HSE06-D3//r2SCAN+rVV10 predicts that RuCp2 adsorbed on AlN(10-10), with one NH2 on each top Al and one H on each top N (molecularly adsorbed at 1.08 per nm²) (remark: not checked against measurements) has an adsorption energy (negative if bound) of -0.64 eV.
DD-PBE0 on HSE06 geometries gives a defect pair of gallium replacing indium and nitrogen replacing oxygen in bixbyite In₂O₃ (Ia-3) (charge +3, spin 1, on the In site with 6 O at a mean 2.19 Å, about C1 symmetry, nucleus: In with 5 O at 2.09 to 2.17 Å, 2.87 Å from the atom with the most spin) (remark: the ground state is unsure) a ¹¹⁵In nuclear quadrupole coupling constant of 237 MHz and a Voronoi atomic spin population ρ of 0.010 electrons.
PW6B95-D3(BJ)//ωB97X-D3(BJ) predicts that the gas-phase protolysis Sc(Me-amd)Cp2 + CH3OH → Sc(CH3O)Cp2 + HMe-amd (HMe-amd: N,N'-dimethylacetamidine, Me-amd: N,N'-dimethylacetamidinate) (remark: the same calculation in ωB97M-V missed its lab check on transition metals' reaction enthalpies) has an enthalpy of reaction at 298 K of 33.2 kJ/mol.
DD-PBE0 on HSE06 geometries predicts that a defect pair of calcium replacing aluminum and hafnium replacing aluminum in sapphire (Al₂O₃) (charge -1, spin 1/2, about C3 symmetry, nucleus: Hf with 6 O at 2.06 to 2.13 Å, part of the defect and with the most spin) has a Voronoi atomic spin population ρ of 0.624 electrons.
rev-vdW-DF2 predicts that gaseous C4HF10Sb (SMILES FC(F)(F)[C](F)(F)[SbH][C](F)(F)C(F)(F)F) (from the crystal with space group P21/c, Z = 4 per primitive cell, ordered model of the disordered structure) has a dipole moment magnitude of 2.41 D, a lowest vibrational frequency in the harmonic approximation of 15 1/cm and a Sb-C bond length (avg.) of 2.265 Å.
PBEsol predicts that the band of the O-H stretch of weakly hydrogen-bonded OH bonded to Hf and two La (one mode per cell) at the reacting site after the step O-HfCl3* + H2O → O-HfCl2(OH)* + HCl (earlier: HfCl4 binds at O-H and loses Cl as HCl) on hydroxylated hexagonal La₂O₃(0001) at a coverage of 10.0 OH per nm² (lateral cell size 1.2 nm²) (remark: one of several forms of this termination; the product may have lower forms) has a d_avg of the bonds involved in the stretching mode of 0.980 Å.
r2SCAN-D4//ωB97X-D3(BJ) predicts that the gas-phase dissociative ionization e⁻ + B(NMe2) → B + NMe2⁺ (rearranged) + 2 e⁻ (remark: not checked against measurements) has a thermochemical threshold Eth(0 K) of 10.96 eV.
PBEsol at r2SCAN's lattice gives a defect pair of boron replacing silicon and an oxygen vacancy in hafnon (HfSiO₄) (charge +1, Cs symmetry, local vibrational mode: the highest of 3) (remark: its lab check passed, but had no case like this) a harmonic frequency ω of 1227 1/cm.